Calculated properties

Task: estimate the PET-OMAD-S (machine-learned potential) result for GeO8SiZr2 (I-4) (-3% uniaxial strain parallel to [100]).
Answer: energy relative to the unstrained cell 7.965 meV/atom and uniaxial stress, positive in tension -8.445 GPa

Task: estimate the DFT-PBEsol result for O6PbSrZr2 (P4/mmm) (lattice fixed to that of SrCaZr2O6).
Answer: calculated smallest direct gap 3.149 eV

Task: estimate the PBEsol+D3(BJ) result for 2H-GaSb (+2% equibiaxial strain in (10-10)).
Answer: volume 28 Å³ per atom

Task: estimate the DFT (LDA) result for Cl8HfZr (P2) (+1.5% equibiaxial strain in (001)).
Answer: calculated smallest direct gap 3.511 eV

Q: What does DFT (LDA) give for Cd5S4Se (I-4m2)?
A: The formation energy is -0.7 eV per atom.

Q: What does DFT-PBE give for O6PbSc2Zr (Pmn21) (+4.5% uniaxial strain parallel to [100])?
A: The longest distance from O to its first shell of neighbours is 2.369 Å and the mean transverse strain is -1.145 %.

Q: What does DFT-PBE give for AgAlCo (P3m1) (+0.8% equibiaxial strain in (0001))?
A: The density of states within about 0.2 eV of the Fermi level is 0.745 states/eV per atom, the mean Fermi velocity is 3.182 10⁵ m/s, the spin polarisation near the Fermi level is -45.57 %, the largest spin moment on one atom is 1.121 μB, the energy relative to the unstrained cell is 1.077 meV/atom and the mean in-plane stress, positive in tension is 1.666 GPa.

Q: What does DFT (LDA) give for beta-LiAl (Fd-3m) (-1.5% biaxial strain in the (001) plane)?
A: The density of states within about 0.2 eV of the Fermi level is 0.179 states/eV per atom and the mean Fermi velocity is 5.490 10⁵ m/s.

Task: estimate the r²SCAN+rVV10 result for baddeleyite-type NNbO (ε_biax = +3% in the (001) plane, all other strains zero) (remark: doubtful).
Answer: electron effective mass 1.36 electron masses

Task: estimate the HSE06@PBE result for a free-standing 2D crystal of Bi2Br3I3 (remark: doubtful).
Answer: ionization energy 7.3 eV

Q: What does DFT-r2SCAN give for berlinite (AlO4P) (under 10 GPa pressure)?
A: The electron effective mass is 0.46 electron masses.

Task: estimate the DFT-PBEsol result for Ge3Si7 (Imm2) (under 6 GPa pressure).
Answer: longest distance from Si to its first shell of neighbours 2.346 Å and change in volume -5.904 %

Task: estimate the PET-OMAD-S (machine-learned potential) result for C4PbSi3 (P-43m).
Answer: volume 12 Å³ per atom

Task: estimate the DFT-PBE result for Al2PSb (R3m) (remark: without LO-TO splitting).
Answer: highest zone-center phonon 404 cm⁻¹

Q: What does DFT-PBE give for In2TeS (R-3m) (at 0.5 GPa)?
A: The lattice constant a is 4.236 Å, the lattice constant c is 20.57 Å, the density is 6.067 g/cm³, the mean distance to the nearest neighbour is 2.939 Å, the shortest distance from Te to its first shell of neighbours is 3.093 Å and the longest distance from Te to its first shell of neighbours is 3.093 Å.

Q: What does DFT-r2SCAN give for CaFe4Sb12 (Im-3)?
A: The density of states within about 0.4 eV of the Fermi level is 0.365 states/eV per atom, the spin polarisation near the Fermi level is -82.46 % and the largest spin moment on one atom is 0.796 μB.